Simulation summary

compound; symmetry; theory; result
tetragonal Sr2La4Sb3O2; I4/mmm; r2SCAN+rVV10; "imaginary part of the interband dielectric function at 3 eV 12; imaginary part of the interband dielectric function at 5 eV 6.0"
tetragonal Mg4Ir2Au; I4/mmm; r2SCAN meta-GGA; "imaginary part of the interband dielectric function at 0.5 eV 59; imaginary part of the interband dielectric function at 0.75 eV 21; imaginary part of the interband dielectric function at 1 eV 18; imaginary part of the interband dielectric function at 1.25 eV 16; imaginary part of the interband dielectric function at 1.5 eV 15; imaginary part of the interband dielectric function at 2 eV 16"
monoclinic Ba3Cu2Sn4; C2/m; r2SCAN meta-GGA; "imaginary part of the interband dielectric function at 0.5 eV 31; imaginary part of the interband dielectric function at 0.75 eV 20; imaginary part of the interband dielectric function at 1 eV 13; imaginary part of the interband dielectric function at 1.25 eV 16; imaginary part of the interband dielectric function at 1.5 eV 14; imaginary part of the interband dielectric function at 2 eV 9.9"
Ba3Mg2Zn4; C2/m; r2SCAN meta-GGA; "imaginary part of the interband dielectric function at 0.5 eV 83; imaginary part of the interband dielectric function at 0.75 eV 60; imaginary part of the interband dielectric function at 1 eV 47; imaginary part of the interband dielectric function at 1.25 eV 26; imaginary part of the interband dielectric function at 1.5 eV 18; imaginary part of the interband dielectric function at 2 eV 9.8"
Hf3IrCu2Al3; P-62m; r2SCAN meta-GGA; "imaginary part of the interband dielectric function at 0.5 eV 44; imaginary part of the interband dielectric function at 0.75 eV 28; imaginary part of the interband dielectric function at 1 eV 28; imaginary part of the interband dielectric function at 1.25 eV 29; imaginary part of the interband dielectric function at 1.5 eV 24; imaginary part of the interband dielectric function at 2 eV 20"
cubic HfCo4Ga; F-43m; r2SCAN meta-GGA; "imaginary part of the interband dielectric function at 0.5 eV 52; imaginary part of the interband dielectric function at 0.75 eV 45; imaginary part of the interband dielectric function at 1 eV 46; imaginary part of the interband dielectric function at 1.25 eV 39; imaginary part of the interband dielectric function at 1.5 eV 35; imaginary part of the interband dielectric function at 2 eV 31"
monoclinic SrNiPdBi2; P21/m; r2SCAN meta-GGA; "imaginary part of the interband dielectric function at 3 eV 12; imaginary part of the interband dielectric function at 5 eV 5.9"
orthorhombic Rh6Zn5Si; Immm; r2SCAN meta-GGA; "imaginary part of the interband dielectric function at 0.5 eV 31; imaginary part of the interband dielectric function at 0.75 eV 20; imaginary part of the interband dielectric function at 1 eV 16; imaginary part of the interband dielectric function at 1.25 eV 13; imaginary part of the interband dielectric function at 1.5 eV 13; imaginary part of the interband dielectric function at 2 eV 15"
Sr2Pt4GeAs3; P-4m2; r2SCAN meta-GGA; "imaginary part of the interband dielectric function at 0.5 eV 62; imaginary part of the interband dielectric function at 0.75 eV 29; imaginary part of the interband dielectric function at 1 eV 28; imaginary part of the interband dielectric function at 1.25 eV 20; imaginary part of the interband dielectric function at 1.5 eV 17; imaginary part of the interband dielectric function at 2 eV 12"
orthorhombic Hf3Rh2Si3; Cmcm; r2SCAN meta-GGA; "imaginary part of the interband dielectric function at 0.5 eV 48; imaginary part of the interband dielectric function at 0.75 eV 27; imaginary part of the interband dielectric function at 1 eV 18; imaginary part of the interband dielectric function at 1.25 eV 20; imaginary part of the interband dielectric function at 1.5 eV 20; imaginary part of the interband dielectric function at 2 eV 18"
orthorhombic Ca3RhAg2; Cmmm; r2SCAN meta-GGA; "imaginary part of the interband dielectric function at 0.5 eV 68; imaginary part of the interband dielectric function at 0.75 eV 61; imaginary part of the interband dielectric function at 1 eV 39; imaginary part of the interband dielectric function at 1.25 eV 22; imaginary part of the interband dielectric function at 1.5 eV 14; imaginary part of the interband dielectric function at 2 eV 8.7"
Ni2ZnAl2; P-3m1; r2SCAN meta-GGA; "imaginary part of the interband dielectric function at 0.5 eV 40; imaginary part of the interband dielectric function at 0.75 eV 18; imaginary part of the interband dielectric function at 1 eV 17; imaginary part of the interband dielectric function at 1.25 eV 17; imaginary part of the interband dielectric function at 1.5 eV 17; imaginary part of the interband dielectric function at 2 eV 10"
trigonal Hg2PaF6; P-31m; r2SCAN meta-GGA; "imaginary part of the interband dielectric function at 0.5 eV 0.00; imaginary part of the interband dielectric function at 0.75 eV 0.00; imaginary part of the interband dielectric function at 1 eV 0.00; imaginary part of the interband dielectric function at 1.25 eV 0.00; imaginary part of the interband dielectric function at 1.5 eV 0.00; imaginary part of the interband dielectric function at 2 eV 0.09"
cubic MgPd2Al; Fm-3m; r2SCAN meta-GGA; "imaginary part of the interband dielectric function at 3 eV 4.9; imaginary part of the interband dielectric function at 5 eV 5.9"
monoclinic Ti5WC5; C2/m; r2SCAN meta-GGA; "imaginary part of the interband dielectric function at 3 eV 14; imaginary part of the interband dielectric function at 5 eV 10"
tetragonal Mg2ZrZn; P4mm; r2SCAN meta-GGA; "imaginary part of the interband dielectric function at 3 eV 19; imaginary part of the interband dielectric function at 5 eV 3.4"